First-principles data

At the PBEsol level, Sr2ZnBiAs (space group Cmc21) shows a shear modulus (Hill average) of 24.40 GPa, a Young's modulus (Hill average) of 59.67 GPa, a Poisson's ratio (Hill average) of 0.222, a longitudinal speed of sound in a polycrystal of 3.430 km/s, a transverse speed of sound in a polycrystal of 2.049 km/s and an elastic Debye temperature of 217.4 K.
At the PET-OMAD-S (machine-learned potential) level, WMoSiGe3 (space group Amm2) shows a shear modulus (Hill average) of 140.3 GPa, a Young's modulus (Hill average) of 336.3 GPa, a Poisson's ratio (Hill average) of 0.199, a longitudinal speed of sound in a polycrystal of 6.092 km/s, a transverse speed of sound in a polycrystal of 3.735 km/s and an elastic Debye temperature of 503.7 K.
According to PBEsol, MgCoMn3O8 (space group P63mc) (remark: not the ground state) has a shear modulus (Hill average) of 72.22 GPa, a Young's modulus (Hill average) of 189.0 GPa, an elastic constant C11 of 329.1 GPa, an elastic constant C12 of 131.1 GPa, an elastic constant C13 of 104.4 GPa and an elastic constant C33 of 198.4 GPa.
At the MACE-MPA-0 (machine-learned potential) level, Ba2AlAu (space group P3m1) shows a shear modulus (Hill average) of 5.65 GPa, a Young's modulus (Hill average) of 14.61 GPa, an elastic constant C11 of 23.56 GPa, an elastic constant C12 of 10.03 GPa, an elastic constant C13 of 3.53 GPa and an elastic constant C33 of 24.83 GPa.